Computed values

We ran scalar-relativistic Hartree-Fock on a pair of neutral Te and Au atoms in vacuum (lowest electronic state found, relative to the separate atoms) (remark: not checked against measurements) and found that its interaction energy (0.9 Å apart) is 543.1 eV, its interaction energy (1 Å apart) is 347.4 eV, its interaction energy (1.1 Å apart) is 223.0 eV, its interaction energy (1.2 Å apart) is 143.9 eV, its interaction energy (1.3 Å apart) is 93.09 eV and its interaction energy (1.4 Å apart) is 59.89 eV.
When an isolated pair of neutral V and Pt atoms (lowest electronic state found, relative to the separate atoms) is calculated with scalar-relativistic MP2 (remark: not checked against measurements), the interaction energy (0.8 Å apart) is 400.9 eV and the interaction energy (0.9 Å apart) is 234.8 eV.
When a pair of neutral O and P atoms in vacuum (lowest electronic state found, relative to the separate atoms) is calculated with scalar-relativistic r2SCAN (remark: not checked against measurements), the interaction energy (0.1 Å apart) is 9043.4 eV, the interaction energy (0.125 Å apart) is 6354.1 eV, the interaction energy (0.15 Å apart) is 4702.8 eV, the interaction energy (0.2 Å apart) is 2832.6 eV, the interaction energy (0.25 Å apart) is 1816.0 eV and the interaction energy (0.3 Å apart) is 1205.7 eV.
When an isolated pair of neutral Br and Lu atoms (lowest electronic state found, relative to the separate atoms) is calculated with scalar-relativistic CCSD(T) (remark: not checked against measurements; less sure, as one determinant describes the pair poorly), the interaction energy (1.1 Å apart) is 129.5 eV and the interaction energy (1.2 Å apart) is 85.39 eV.
When an isolated pair of neutral Zn and Y atoms (lowest electronic state found, relative to the separate atoms) is calculated with scalar-relativistic LDA (remark: not checked against measurements), the interaction energy (1.2 Å apart) is 53.77 eV, the interaction energy (1.3 Å apart) is 35.58 eV, the interaction energy (1.4 Å apart) is 23.81 eV, the interaction energy (1.5 Å apart) is 16.07 eV, the interaction energy (1.6 Å apart) is 10.88 eV and the interaction energy (1.8 Å apart) is 4.907 eV.
When a pair of neutral W atoms in vacuum (lowest electronic state found, relative to the separate atoms) is calculated with scalar-relativistic LDA (remark: not checked against measurements), the interaction energy (0.45 Å apart) is 7222.2 eV, the interaction energy (0.5 Å apart) is 5071.8 eV, the interaction energy (0.6 Å apart) is 2561.2 eV, the interaction energy (0.7 Å apart) is 1374.4 eV, the interaction energy (0.8 Å apart) is 771.4 eV and the interaction energy (0.9 Å apart) is 443.0 eV.
We ran scalar-relativistic MP2 on a pair of neutral He and Cl atoms in vacuum (lowest electronic state found, relative to the separate atoms) (remark: not checked against measurements) and found that its interaction energy (0.05 Å apart) is 7008.4 eV, its interaction energy (0.07 Å apart) is 4487.6 eV, its interaction energy (0.1 Å apart) is 2682.2 eV, its interaction energy (0.125 Å apart) is 1892.1 eV, its interaction energy (0.15 Å apart) is 1402.1 eV and its interaction energy (0.2 Å apart) is 857.7 eV.
When an isolated pair of neutral Rh and Ag atoms (lowest electronic state found, relative to the separate atoms) is calculated with scalar-relativistic LDA (remark: not checked against measurements), the interaction energy (0.35 Å apart) is 8340.9 eV, the interaction energy (0.4 Å apart) is 5711.9 eV, the interaction energy (0.45 Å apart) is 4080.5 eV, the interaction energy (0.5 Å apart) is 3014.7 eV, the interaction energy (0.6 Å apart) is 1717.5 eV and the interaction energy (0.7 Å apart) is 984.9 eV.
When a pair of neutral Cl and W atoms in vacuum (lowest electronic state found, relative to the separate atoms) is calculated with scalar-relativistic MP2 (remark: not checked against measurements), the interaction energy (0.9 Å apart) is 207.3 eV.
We ran scalar-relativistic ωB97M-V on a pair of neutral C and Xe atoms in vacuum (lowest electronic state found, relative to the separate atoms) (remark: not checked against measurements) and found that its interaction energy (1 Å apart) is 72.02 eV, its interaction energy (1.1 Å apart) is 46.97 eV, its interaction energy (1.2 Å apart) is 30.28 eV, its interaction energy (1.3 Å apart) is 19.39 eV, its interaction energy (1.4 Å apart) is 12.37 eV and its interaction energy (1.5 Å apart) is 7.868 eV.
We ran scalar-relativistic r2SCAN on a pair of neutral As and Sr atoms in vacuum (lowest electronic state found, relative to the separate atoms) (remark: not checked against measurements) and found that its interaction energy (0.3 Å apart) is 8051.1 eV, its interaction energy (0.35 Å apart) is 5434.9 eV, its interaction energy (0.4 Å apart) is 3778.4 eV, its interaction energy (0.45 Å apart) is 2696.7 eV, its interaction energy (0.5 Å apart) is 1992.8 eV and its interaction energy (0.6 Å apart) is 1103.9 eV.
We ran scalar-relativistic r2SCAN on an isolated pair of neutral N and Ta atoms (lowest electronic state found, relative to the separate atoms) (remark: not checked against measurements) and found that its interaction energy (0.2 Å apart) is 8083.3 eV, its interaction energy (0.25 Å apart) is 4925.0 eV, its interaction energy (0.3 Å apart) is 3202.8 eV, its interaction energy (0.35 Å apart) is 2150.3 eV, its interaction energy (0.4 Å apart) is 1480.8 eV and its interaction energy (0.45 Å apart) is 1048.5 eV.
We ran scalar-relativistic Hartree-Fock on an isolated pair of neutral Na and Sr atoms (lowest electronic state found, relative to the separate atoms) (remark: not checked against measurements) and found that its interaction energy (3 Å apart) is 0.609 eV, its interaction energy (3.25 Å apart) is 0.285 eV and its interaction energy (3.5 Å apart) is 0.098 eV.
When a pair of neutral K and Ni atoms in vacuum (lowest electronic state found, relative to the separate atoms) is calculated with scalar-relativistic LDA (remark: not checked against measurements), the interaction energy (1.1 Å apart) is 36.99 eV, the interaction energy (1.2 Å apart) is 21.84 eV, the interaction energy (1.3 Å apart) is 12.24 eV, the interaction energy (1.4 Å apart) is 6.303 eV, the interaction energy (1.5 Å apart) is 2.752 eV and the interaction energy (1.6 Å apart) is 0.703 eV.
When a pair of neutral Cl and Ni atoms in vacuum (lowest electronic state found, relative to the separate atoms) is calculated with scalar-relativistic MP2 (remark: not checked against measurements), the interaction energy (0.5 Å apart) is 911.2 eV, the interaction energy (0.6 Å apart) is 510.3 eV, the interaction energy (0.7 Å apart) is 276.7 eV, the interaction energy (0.8 Å apart) is 155.2 eV, the interaction energy (0.9 Å apart) is 91.08 eV and the interaction energy (1 Å apart) is 55.31 eV.
When a pair of neutral He and Bi atoms in vacuum (lowest electronic state found, relative to the separate atoms) is calculated with scalar-relativistic ωB97M-V (remark: not checked against measurements), the interaction energy (0.35 Å apart) is 779.4 eV, the interaction energy (0.4 Å apart) is 553.9 eV, the interaction energy (0.45 Å apart) is 403.0 eV and the interaction energy (0.5 Å apart) is 299.9 eV.